{"formula": "GaAs (gallium arsenide)", "sg": "No. 216", "case": "Lomer dislocation, Burgers vector 1/2⟨110⟩, line along ⟨110⟩, glide plane (001), core structure: 5/7 ring, dipole array with cores 20 Å apart", "xc": "r²SCAN", "remark": "not checked against measurements; the crystal between the cell's cores is strongly sheared", "d_min(Ga-As) at the As core [Å]": 2.36, "d_max(Ga–As) at the As core [Å]": 2.66, "length of the As-As bond at the As dislocation core [Å]": 2.49}